Calculated properties

At the ωB97M-V/SMD//B3LYP-D4 with no outer waters level, aqueous-phase [Ru(NH3)(OH)(H2O)4]+ (octahedral, singlet) shows an intrinsic atomic orbital charge on Ru of 0.86 e, an intrinsic atomic orbital charge on the ammonia ligand of 0.25 e, a mean intrinsic atomic orbital charge per water ligand of 0.15 e, an intrinsic atomic orbital charge on the hydroxide ligand of -0.69 e and an intrinsic atomic orbital charge on the most positive H of 0.431 e.
According to ωB97M-V/SMD//B3LYP-D4 with no outer waters, the aqueous species RuO(O2)(OH)3⁻ (trigonal bipyramidal, triplet, ligand bound by 1 O; ligand, in any protonation state: peroxide) (remark: a ligand is largely a radical, so the oxidation state is only formal) has an intrinsic atomic orbital charge on Ru of 1.67 e, an intrinsic atomic orbital charge on the O2 ligand of -0.65 e, a mean intrinsic atomic orbital charge per hydroxide ligand of -0.47 e, an intrinsic atomic orbital charge on the oxo ligand of -0.61 e, an intrinsic atomic orbital charge on the most positive H of 0.399 e and a spin population on Ru of 0.59.
According to ωB97M-V/SMD//B3LYP-D4 with no outer waters, aqueous [Ru(HO2)(OH)(H2O)4]⁺ (octahedral, doublet, ligand bound by 1 O, protonated at O; ligand, in any protonation state: peroxide) has an intrinsic atomic orbital charge on Ru of 1.31 e, an intrinsic atomic orbital charge on the HO2 ligand of -0.48 e, a mean intrinsic atomic orbital charge per water ligand of 0.17 e, an intrinsic atomic orbital charge on the hydroxide ligand of -0.52 e, an intrinsic atomic orbital charge on the most positive H of 0.441 e and a spin population on Ru of 0.84.
At the ωB97M-V/SMD//B3LYP-D4 with no outer waters level, the aqueous species Ru(CN)(H2O)5²⁺ (octahedral, doublet, ligand bound by 1 C; ligand, in any protonation state: cyanide) shows an intrinsic atomic orbital charge on Ru of 1.31 e, an intrinsic atomic orbital charge on the CN ligand of -0.54 e, a mean intrinsic atomic orbital charge per water ligand of 0.25 e, an intrinsic atomic orbital charge on the most positive H of 0.460 e and a spin population on Ru of 0.93.
According to ωB97M-V/SMD//B3LYP-D4 with no outer waters, the water-solvated [Ru(HO2)2(OH)2(H2O)2] complex (octahedral, triplet, ligand bound by 2 O, protonated at O ×2; ligand, in any protonation state: peroxide) has an intrinsic atomic orbital charge on Ru of 1.60 e, a mean intrinsic atomic orbital charge per HO2 ligand of -0.44 e, a mean intrinsic atomic orbital charge per hydroxide ligand of -0.51 e, a mean intrinsic atomic orbital charge per water ligand of 0.15 e, an intrinsic atomic orbital charge on the most positive H of 0.439 e and a spin population on Ru of 1.57.
At the ωB97M-V/SMD//B3LYP-D4 with no outer waters level, the aqueous species Ru(C2H4NO2)(H2O)4²⁺ (octahedral, doublet, ligand bound by 1 O on N and 1 carbonyl O, protonated at amide N; ligand, in any protonation state: acetohydroxamate) shows an intrinsic atomic orbital charge on Ru of 1.34 e, an intrinsic atomic orbital charge on the acetohydroxamate ligand of -0.21 e, a mean intrinsic atomic orbital charge per water ligand of 0.22 e, an intrinsic atomic orbital charge on the most positive H of 0.452 e and a spin population on Ru of 0.81.
According to ωB97M-V/SMD//B3LYP-D4 with no outer waters, aqueous [Ru(NO3)(OH)(H2O)4]⁺ (octahedral, doublet, ligand bound by 1 O; ligand, in any protonation state: nitrate) (remark: a structure keeps a stray imaginary mode) has an intrinsic atomic orbital charge on Ru of 1.35 e, an intrinsic atomic orbital charge on the NO3 ligand of -0.72 e, a mean intrinsic atomic orbital charge per water ligand of 0.21 e, an intrinsic atomic orbital charge on the hydroxide ligand of -0.46 e, an intrinsic atomic orbital charge on the most positive H of 0.450 e and a spin population on Ru of 0.84.
According to ωB97M-V/SMD//B3LYP-D4 with no outer waters, the aqueous species Ru(C3H2O4)2(H2O)2⁻ (octahedral, doublet, ligand bound by 4 carboxyl O; ligand, in any protonation state: malonate) has an intrinsic atomic orbital charge on Ru of 1.34 e, a mean intrinsic atomic orbital charge per malonate ligand of -1.36 e, a mean intrinsic atomic orbital charge per water ligand of 0.19 e, an intrinsic atomic orbital charge on the most positive H of 0.443 e and a spin population on Ru of 0.91.
At the ωB97M-V/SMD//B3LYP-D4 with no outer waters level, the aqueous species Ru(C6H5N3)(H2O)5²⁺ (octahedral, singlet, ligand bound by 1 ring N, protonated at ring N; ligand, in any protonation state: benzotriazole) shows an intrinsic atomic orbital charge on Ru of 0.91 e, an intrinsic atomic orbital charge on the benzotriazole ligand of 0.24 e, a mean intrinsic atomic orbital charge per water ligand of 0.17 e and an intrinsic atomic orbital charge on the most positive H of 0.436 e.
At the ωB97M-V/SMD//B3LYP-D4 with no outer waters level, aqueous [RuO3(OH)(H2O)]⁻ (trigonal bipyramidal, triplet) shows an intrinsic atomic orbital charge on Ru of 1.79 e, a mean intrinsic atomic orbital charge per oxo ligand of -0.80 e, an intrinsic atomic orbital charge on the water ligand of 0.13 e, an intrinsic atomic orbital charge on the hydroxide ligand of -0.53 e, an intrinsic atomic orbital charge on the most positive H of 0.432 e and a spin population on Ru of 1.06.
According to ωB97M-V/SMD//B3LYP-D4 with no outer waters, [Ru(C4H13N3)(H2O)3]³⁺(aq) (octahedral, doublet, ligand bound by 3 amine N; ligand, in any protonation state: diethylenetriamine) has an intrinsic atomic orbital charge on Ru of 1.28 e, an intrinsic atomic orbital charge on the diethylenetriamine ligand of 1.10 e, a mean intrinsic atomic orbital charge per water ligand of 0.21 e, an intrinsic atomic orbital charge on the most positive H of 0.450 e and a spin population on Ru of 0.99.
According to ωB97M-V/SMD//B3LYP-D4 with no outer waters, [Ru(C5H5N)(H2O)5]³⁺(aq) (octahedral, doublet, ligand bound by 1 ring N; ligand, in any protonation state: pyridine) has an intrinsic atomic orbital charge on Ru of 1.41 e, an intrinsic atomic orbital charge on the pyridine ligand of 0.34 e, a mean intrinsic atomic orbital charge per water ligand of 0.25 e, an intrinsic atomic orbital charge on the most positive H of 0.459 e and a spin population on Ru of 0.93.